First-principles data

| Crystal | System | Functional | Remark | Energy change from the isolated neutral site and gaseous H₂O to the final state [eV] |
|---|---|---|---|---|
| regular Si–O bond near the nitrided SiO₂/Si(001) interface | 0.9 Å into the amorphous SiO2 from interface 1, total charge 0, reaction: among the atoms of Si-O + H2O, a step that breaks O-H and forms Si-O and O-H | RPBE | one path at one site in one model; not checked against measurements | 2.00 |